DFT results

rhombohedral lanthanum aluminate (R-3c), complex of a missing oxygen atom and substitutional nitrogen on the oxygen site, charge +3, C1 symmetry, local vibrational mode: the only one found about its light atoms, mainly a stretch of Al-N
functional: HSE06 at r2SCAN's lattice
remark: its lab check passed, but had no case like this; may lie within the host's longitudinal optical band
harmonic frequency: 801 1/cm

Ti substituting for Si at the coincidence interface of C54 TiSi2(001) with N-terminated TiN(111), one antisite atom per 1.38 nm², matched at 7:19 surface cells, rotated by 4.2°, TiN strained by -3.1% and -3.6%, with a the shortest axis and c the longest
functional: DFT (PBEsol)
remark: the same calculation in r2SCAN missed its lab check; an idealized interface, with no sites tried inside the TiN; the fracture surfaces are metastable; the conductor would break within itself first
Rice–Wang ΔW per antisite atom segregated to the TiN fracture surface (negative if embrittling): -2.18 eV

wurtzite GaN (P63mc), Na on Ga's site, charge +1, 3 unpaired electrons, no free-carrier scattering, 1e20 defects/cm³
functional: HSE06 (partly with r2SCAN force constants) + T-matrix and Boltzmann transport
remark: the same calculation in r2SCAN missed its lab check on dopants that give free carriers; the defect's scattering is probably a little low; leaves out scattering by the defect's spin or reorientation; the change in the bonds probably reaches beyond the atoms calculated; from a small supercell, whose images affect the defect strongly
average defect scattering rate of 1 THz phonons from the force-constant difference alone: 0.50 ns⁻¹
average defect scattering rate of 1.5 THz phonons from the force-constant difference alone: 3.0 ns⁻¹
average defect scattering rate of 2 THz phonons from the force-constant difference alone: 14 ns⁻¹
average defect scattering rate of 3 THz phonons from the force-constant difference alone: 230 ns⁻¹
average defect scattering rate of 4 THz phonons from the force-constant difference alone: 88 ns⁻¹
average defect scattering rate of 6 THz phonons from the force-constant difference alone: 100 ns⁻¹

InGaZnO4 (amorphous, low density, 5.53 g/cm³), O atom (bonded to 2 In and 1 Zn; 3.10 Å from the defect) at an O vacancy holding two H (charge 0; as two H on metals; the missing O was bonded to 3 In and 1 Ga; nearest metals Ga at 1.9 Å, In at 2.3 Å, In at 2.4 Å, In at 2.8 Å and Zn at 3.3 Å)
functional: LAK on r2SCAN geometries
remark: such values missed their lab check; a learned potential made the glass; includes a lasting rearrangement of the glass
C_Q(¹⁷O): 3.70 MHz

rutile (titanium dioxide), substitutional vanadium on the titanium site, charge -1, spin 1, about D2h symmetry, nucleus: V with 6 O at 2.00 to 2.01 Å, part of the defect and with the most spin
functional: hybrid DFT (HSE06)
remark: transition-metal guests' couplings missed their lab check; the orbital term is left out, and may be large
weakest principal component of the vanadium-51 hyperfine coupling: -60.5 MHz
A(⁵¹V) principal value (second largest in magnitude): -145 MHz
⁵¹V HFC tensor eigenvalue with the largest absolute value: -161 MHz
core spin-polarization contribution to A_iso(⁵¹V): -233 MHz

Si on an Al site at the metastable structure of the coincident-site interface of θ-CuAl2(001) (Al termination) with WC-type TaN(0001) (N termination), interfacial solute density of one atom per 1.08 nm², 3:15 surface cells in coincidence at 15°, TaN side strained by 0.1% and -3.7%
functional: DFT (r2SCAN)
remark: not checked against measurements; an idealized interface, with no sites tried inside the TaN; the clean interface may be only metastable; a lower structure may exist; the fracture surfaces are metastable; a lower, rearranged form isn't counted; the conductor would break within itself first
fracture-surface segregation energy of a substitutional solute relative to bulk CuAl2, solute on the CuAl2 side (negative if bound): -0.47 eV

reaction Ru(CH2CHCHCH2)(PhEt)* → Ru(CH2CHCHCH)(PhEt)* + H* on Ru(10-15) precovered with 11.8 H per nm², 1.69 nm² cell, PhEt: ethylbenzene
functional: harmonic transition-state theory on r2SCAN+rVV10//rev-vdW-DF2
remark: the same calculation in rev-vdW-DF2 missed its lab check on clean surfaces' barriers; the barrier may be too low, as DFT didn't follow the whole path; may be too fast, as any rise to the separated fragments isn't counted
log10(sr) at 300 °C, with sr the reactive sticking coefficient without blocking by the layer: 0.0

a Ge dangling bond (backed by three O) with B in place of the Ge near the interface of GeO2 on Ge(001), 3.6 Å into the amorphous GeO2 from interface 2
functional: DFT (r2SCAN)
remark: one site in one model; a nearby site is lower; a lower state of another sort isn't counted; not checked against measurements
passivation reaction energy (negative if exothermic) exchanging atoms with α-rhombohedral B and Ge (Fermi level at mid-gap of Ge): -3.39 eV